cubic yttria (No. 206), diffusion of interstitial Be, path: the lowest for long-range travel, charge +2; DFT (r2SCAN) (remark: a rival form or path lies close; not checked against measurements); lowest eigenvalue of the saddle-point elastic dipole tensor relative to the orientation-averaged ground state (positive for lattice expansion): -12.2 eV; ΔP2 (ΔP1 ≤ ΔP2 ≤ ΔP3), principal values of the saddle-point elastic dipole minus the orientation-averaged ground-state dipole, positive = expansive: -3.1 eV; ΔP_max, largest principal elastic dipole of the transition state after subtracting the orientation-averaged ground-state dipole (positive for dilatation of the crystal): -1.3 eV
zircon (ZrSiO4), diffusion of interstitial Ru, path: the lowest for long-range travel, charge +1; DFT-PBEsol (remark: a change of spin could lower the barrier; a rival form or path lies close; the supercell may bias an open shell's anisotropy; not checked against measurements); lowest eigenvalue of the saddle-point elastic dipole tensor relative to the orientation-averaged ground state (positive for lattice expansion): -2.6 eV; ΔP2 (ΔP1 ≤ ΔP2 ≤ ΔP3), principal values of the saddle-point elastic dipole minus the orientation-averaged ground-state dipole, positive = expansive: 2.8 eV; ΔP_max, largest principal elastic dipole of the transition state after subtracting the orientation-averaged ground-state dipole (positive for dilatation of the crystal): 3.5 eV
zinc-blende gallium(III) phosphide, diffusion of interstitial Co, path: the lowest for long-range travel, charge +1; DFT (r2SCAN) (remark: a rival form or path lies close; not checked against measurements); lowest eigenvalue of the saddle-point elastic dipole tensor relative to the orientation-averaged ground state (positive for lattice expansion): 1.9 eV; ΔP2 (ΔP1 ≤ ΔP2 ≤ ΔP3), principal values of the saddle-point elastic dipole minus the orientation-averaged ground-state dipole, positive = expansive: 2.8 eV; ΔP_max, largest principal elastic dipole of the transition state after subtracting the orientation-averaged ground-state dipole (positive for dilatation of the crystal): 3.5 eV
alpha-quartz germania (No. 152), diffusion of interstitial Sb, path: the lowest for long-range travel along one line, charge +3; DFT-PBEsol (remark: a rival form or path lies close; not checked against measurements); lowest eigenvalue of the saddle-point elastic dipole tensor relative to the orientation-averaged ground state (positive for lattice expansion): -2.7 eV; ΔP2 (ΔP1 ≤ ΔP2 ≤ ΔP3), principal values of the saddle-point elastic dipole minus the orientation-averaged ground-state dipole, positive = expansive: 1.6 eV; ΔP_max, largest principal elastic dipole of the transition state after subtracting the orientation-averaged ground-state dipole (positive for dilatation of the crystal): 2.0 eV
HfSiO4 (I41/amd), S migration by the vacancy mechanism, path: the lowest for long-range travel, on O's site, paired with a vacancy of O, charge 0; DD-r2SCAN (remark: not checked against measurements); lowest eigenvalue of the saddle-point elastic dipole tensor relative to the orientation-averaged ground state (positive for lattice expansion): -11.3 eV; ΔP2 (ΔP1 ≤ ΔP2 ≤ ΔP3), principal values of the saddle-point elastic dipole minus the orientation-averaged ground-state dipole, positive = expansive: -1.2 eV; ΔP_max, largest principal elastic dipole of the transition state after subtracting the orientation-averaged ground-state dipole (positive for dilatation of the crystal): 25.8 eV